Calculated properties

According to r²SCAN, La2AuGa in #38 has a ρλ along the worst axis of 34.4 ×10⁻¹⁶ Ω m² and a current spin polarization of 3 %.
According to r²SCAN, YBO3 (yttrium orthoborate) in #167 has an energy separation between the two highest valence bands of 0.18 eV.
At the r²SCAN level, MnGa2 in P4/mmm shows a formation energy from the elements of -0.2 eV/atom.
According to r²SCAN, Cu3Au-type Mn3Rh has an unscreened Drude ħω_p of 3.86 eV, a lowest plasmon energy ħω_pl of 11.19 eV, a fraction of incident sunlight absorbed by an opaque specimen of 41 %, a luminous transmittance T_lum for a 10 nm thin film of 16 % and an average interband contribution to Im(ε) in the 800–2500 nm range of 28.
At the r2SCAN+rVV10 level, Ba2Ag3AuSb4 in #115 shows a real part of the relative permittivity at 633 nm of 8.8 and an absorptive part ε2 of the complex permittivity for 633 nm light of 10.
According to r2SCAN+rVV10, C4H8N4O2 in #2 has a DOS effective mass md* of the conduction band of 4.3 m₀, an effective conduction band density of states (300 K) of 2.2e+20 cm⁻³, an energy distance from the lowest conduction band to the next of 0.19 eV, a hole eff. mass of 5.2 m₀, a mh* (DOS) of 5.6 m₀ and an effective density of states in the valence band at 300 K of 3.3e+20 cm⁻³.
At the r²SCAN level, VMo2Ir3 in #47 shows a real part of the relative permittivity at 633 nm of 5.8 and an absorptive part ε2 of the complex permittivity for 633 nm light of 35.
According to r2SCAN+rVV10, ordered K3OBr0.5Cl0.5 in #65 has a nearest-neighbour bond length d(K–O) of 2.57 Å, a nearest-neighbour bond length d(K–Cl) of 3.29 Å and a nearest-neighbour bond length d(K–Br) of 3.33 Å.
According to r2SCAN+rVV10 shifted to the HSE06 gap, K2CeBiS4 in #10 has a direct absorption edge (α = 1 μm⁻¹) of 2.97 eV, a calculated absorption onset relative to the band gap of 0.22 eV, a direct absorption edge (α = 10 μm⁻¹) of 5.18 eV, an α_dir(589 nm) of 0.00 per μm and a limiting efficiency of a 0.5-micrometre-thick solar cell based on the direct absorption spectrum of 3.6 %.
According to r²SCAN, Ta3V3B4 in Amm2 has an unscreened Drude ħω_p of 4.15 eV, an unscreened plasma energy (minimum over polarisation directions) of 3.85 eV, a lowest plasmon energy ħω_pl of 23.21 eV, a fraction of incident sunlight absorbed by an opaque specimen of 43 %, a luminous transmittance T_lum for a 10 nm thin film of 22 % and a hyperbolic bandwidth of 0.00 eV.
At the r²SCAN level, La2Mg4PdCu in Amm2 shows an elastic stiffness constant C11 of 73.2 GPa, an elastic stiffness constant C12 of 46.8 GPa, an elastic stiffness constant C13 of 29.0 GPa, an elastic stiffness constant C22 of 73.1 GPa, an elastic stiffness constant C23 of 41.6 GPa and an elastic stiffness constant C33 of 92.7 GPa.
At the r²SCAN level, TaMnRuAl in P4mm shows an imaginary part of the interband dielectric function at 3 eV of 18 and an imaginary part of the interband dielectric function at 5 eV of 13.
At the r2SCAN+rVV10 level, CaYRh in #107 shows a ratio of absorption cross-section to particle volume for a small sphere suspended in water at wavelengths of 400 to 700 nm of 28 μm²/μm³ and a ratio of absorption cross-section to particle volume for a small sphere suspended in water at wavelengths of 700 to 1350 nm of 7.1 μm²/μm³.
According to r²SCAN, SrCr2O7 (strontium dichromate) in #137 has a ρ of 3.38 g/cm3.
According to HSE06, AgScF4 in #14 has a calculated direct gap Eg^dir of 4.38 eV and a calculated electronic band gap Eg with SOC included of 4.20 eV.
At the r²SCAN level, Mg8ZnGa2 in #12 shows a plasma frequency ωp of 5.44 eV, an rms band velocity at the Fermi level of 8.32 ×10⁵ m/s, a resistivity–mean free path product (ρλ) of 14.6 ×10⁻¹⁶ Ω m², a lowest free-carrier plasma energy of 5.08 eV, a largest principal plasma frequency of 5.79 eV and a resistivity scaling figure of merit ρλ for the best axis of 13.4 ×10⁻¹⁶ Ω m².